Calculations on the Mn4WNb5 (101) surface (#123) (12.0-Å-thick slab) with DFT-PBEsol yield a work function of 4.18 eV. Calculations on a thin (100)-oriented layer of BiPdCa (~11 Å thick, indexed on the ordered crystal's axes, outermost Bi replaced by Sb) with hybrid DFT (HSE06) yield a work function of 3.99 eV. With DFT (r2SCAN), we obtain for the Pd2AsSe (001) surface (#14) (5.7-Å-thick slab) a work function of 5.03 eV. With DFT (r2SCAN), we obtain for a thin (110)-oriented layer of ZrHfCSi (~12 Å thick, indexed on the ordered crystal's axes, outermost Si replaced by Al) a work function of 4.66 eV. With DFT (LDA), we obtain for the Te (0001) surface (#152) (9.9-Å-thick slab) a work function of 4.58 eV. Measurements on Te (P3121) find a work function of 4.8 eV (approximate value). With rVV10, we obtain for a two-dimensional structure of BiSnSe (#156) (2-layer slab) (remark: doubtful) a work function of 3.56 eV. With rVV10, we obtain for a two-dimensional structure of PtTaS2Se2 (#8) (1 layer thick) (remark: doubtful) a work function of 4.95 eV. With DFT (LDA), we obtain for the HfSrB2C2 (11-20) surface (#164) (8.9-Å-thick slab) a work function of 2.29 eV. Calculations on a thin (110)-oriented layer of RhIrW2 (~8 Å thick, outermost Rh replaced by Cu) with DFT (r2SCAN) yield a work function of 4.57 eV. Calculations on the (110) surface of PdAu2Sn2Sb2 (C2/m) (11.9 Å film) with MVS yield a work function of 4.53 eV. Calculations on the Zn5Zr4Ca (110) surface (#123) (4.7-Å-thick slab) with DFT-PBEsol yield a work function of 3.82 eV. With DFT-PBEsol, we obtain for the CoCeGe3 (100) surface (#107) (6.4-Å-thick slab) a work function of 4.06 eV. Calculations on the ZnLaCa (100) surface (#107) (3.6-Å-thick slab) with DFT (r2SCAN) yield a work function of 2.85 eV. Calculations on the Ga3Ni2Mn (101) surface (#123) (10.5-Å-thick slab) with DFT (r2SCAN) yield a work function of 4.48 eV. Calculations on the (101) surface of Pt5Al (P4/mmm) (10.8 Å film) with LDA+SOC yield a work function of 5.56 eV. With r2SCAN+D4, we obtain for the In3Cu (110) surface (#11) (3.5-Å-thick slab) a work function of 4.09 eV.